First-principles data

- LuTiO$_{2}$S in P4/mmm, No. 123: MACE-MPA-0 (machine-learned potential) elastic tensor component C$_{44}$ 11.75 GPa, ν$_{VRH}$ 0.352
- Co-Cu-Al compound CoCuAl in P3m1, No. 156: PET-OMat-S (machine-learned potential) elastic tensor component C$_{44}$ 53.98 GPa, ν$_{VRH}$ 0.326, polycrystalline longitudinal sound velocity 5.510 km s⁻¹, transverse sound velocity v$_{t}$ of the polycrystalline aggregate 2.799 km s⁻¹, elastic-constant Debye temperature T$_{D}$ 403.6 K
- scandium aluminate in R3c, No. 161: SevenNet-l3i5 (machine-learned potential) elastic tensor component C$_{44}$ 95.62 GPa, ν$_{VRH}$ 0.279, polycrystalline longitudinal sound velocity 8.885 km s⁻¹, transverse sound velocity v$_{t}$ of the polycrystalline aggregate 4.921 km s⁻¹, elastic-constant Debye temperature T$_{D}$ 756.3 K; vs experiment: ScAlO3 (Pnma): longitudinal speed of sound = 9.25 km/s (polycrystal, bulk density 4.15 g/cm3); ScAlO3 (perovskite, Pnma): transverse speed of sound = 5.72 km/s (isotropic aggregate)
- Zn$_{2}$PbGeO$_{6}$ in R3, No. 146: PET-OMAD-S (machine-learned potential) elastic tensor component C$_{44}$ 59.19 GPa
- CsHfBr$_{3}$ (cesium hafnium bromide) in P6$_{3}$/mmc, No. 194: SevenNet-l3i5 (machine-learned potential) elastic tensor component C$_{44}$ 5.50 GPa, ν$_{VRH}$ 0.255, polycrystalline longitudinal sound velocity 1.768 km s⁻¹, transverse sound velocity v$_{t}$ of the polycrystalline aggregate 1.014 km s⁻¹, elastic-constant Debye temperature T$_{D}$ 101.8 K
- Mg$_{3}$CdZn$_{2}$Se$_{6}$ (magnesium cadmium zinc selenide) in P3m1, No. 156: PET-OMat-S (machine-learned potential) elastic tensor component C$_{44}$ 15.45 GPa, ν$_{VRH}$ 0.330, polycrystalline longitudinal sound velocity 4.147 km s⁻¹, transverse sound velocity v$_{t}$ of the polycrystalline aggregate 2.090 km s⁻¹, elastic-constant Debye temperature T$_{D}$ 234.6 K
- TiMoN2 in P-6m2: PET-OMat-S (machine-learned potential) elastic tensor component C$_{44}$ 141.8 GPa, ν$_{VRH}$ 0.271, polycrystalline longitudinal sound velocity 8.317 km s⁻¹, transverse sound velocity v$_{t}$ of the polycrystalline aggregate 4.665 km s⁻¹, elastic-constant Debye temperature T$_{D}$ 722.7 K
- wurtzite gallium(III) phosphide: GFN1-xTB (tight binding) elastic tensor component C$_{44}$ 31.51 GPa
- Cs4PtNiH4 in P4/mmm: MACE-MPA-0 (machine-learned potential) elastic tensor component C$_{44}$ 4.03 GPa, ν$_{VRH}$ 0.270, polycrystalline longitudinal sound velocity 2.064 km s⁻¹, transverse sound velocity v$_{t}$ of the polycrystalline aggregate 1.159 km s⁻¹, elastic-constant Debye temperature T$_{D}$ 127.2 K
- ZrSSe in P3m1, No. 156: MACE-MPA-0+D3(BJ) (machine-learned potential) elastic tensor component C$_{44}$ 7.92 GPa, ν$_{VRH}$ 0.237
- Hf$_{2}$Ge$_{2}$SeS in P4mm, No. 99: PET-OMAD-S (machine-learned potential) elastic tensor component C$_{44}$ 69.04 GPa
- B2 ScCu in Pm-3m: r2SCAN meta-GGA elastic tensor component C$_{44}$ 50.45 GPa, ν$_{VRH}$ 0.303, polycrystalline longitudinal sound velocity 5.370 km s⁻¹, transverse sound velocity v$_{t}$ of the polycrystalline aggregate 2.853 km s⁻¹, elastic-constant Debye temperature T$_{D}$ 369.0 K
- SnSi4C5 in P3m1: PET-MAD-S 1.6 (machine-learned potential) elastic tensor component C$_{44}$ 122.8 GPa
- FeAuNi2 in R-3m: SevenNet-0 (machine-learned potential) elastic tensor component C$_{44}$ 15.92 GPa, ν$_{VRH}$ 0.411, polycrystalline longitudinal sound velocity 3.916 km s⁻¹, transverse sound velocity v$_{t}$ of the polycrystalline aggregate 1.526 km s⁻¹, elastic-constant Debye temperature T$_{D}$ 214.6 K
- gold: DFT (PBEsol) elastic tensor component C$_{44}$ 35.86 GPa, ν$_{VRH}$ 0.434, polycrystalline longitudinal sound velocity 3.293 km s⁻¹, transverse sound velocity v$_{t}$ of the polycrystalline aggregate 1.123 km s⁻¹, elastic-constant Debye temperature T$_{D}$ 148.0 K; vs experiment: C44 = 41.5 GPa (fcc, single crystal, 298 K), Poisson's ratio = 0.42 (fcc), longitudinal speed of sound = 3240 m/s, or 3.24 km/s (293 K, hard-drawn), transverse speed of sound = 1.225 km/s (cubic, 0 K), Debye temperature = 170 K (fcc, 298 K)
- Nb4CS3 in P3m1: PET-MAD-S 1.6 (machine-learned potential) elastic tensor component C$_{44}$ 116.7 GPa, ν$_{VRH}$ 0.286, polycrystalline longitudinal sound velocity 6.672 km s⁻¹, transverse sound velocity v$_{t}$ of the polycrystalline aggregate 3.655 km s⁻¹, elastic-constant Debye temperature T$_{D}$ 494.2 K